First-principles data

Formula  Space group  System  Theory  Result
tetragonal PdAu4In2  I4/mmm  -  r²SCAN, from the Fermi surface  mean plasma frequency 6.69 eV
orthorhombic CaPtSn  Pnma  -  r2SCAN  energy of formation -1.00 eV/atom
Pd3Pb2S2  R-3m  (01-15) surface  r²SCAN+rVV10  surface energy 0.80 J/m2
orthorhombic Sr2HfO4  Pbam  -  r2SCAN  lattice thermal conductivity along a at 300 K by the Boltzmann equation in r2SCAN 5.22 W/(m K); lattice thermal conductivity along b at 300 K by the Boltzmann equation in r2SCAN 5.45 W/(m K); lattice thermal conductivity along c at 300 K by the Boltzmann equation in r2SCAN 10.48 W/(m K); free path beyond which half of the heat is carried at 300 K by the Boltzmann equation in r2SCAN 25.5 nm; mean lattice thermal conductivity with one isotope of each element at 300 K by the Boltzmann equation in r2SCAN 7.07 W/(m K); share of the heat-carrying phonons' scattering that is by four-phonon collisions at 300 K by the Boltzmann equation in r2SCAN 6.5 %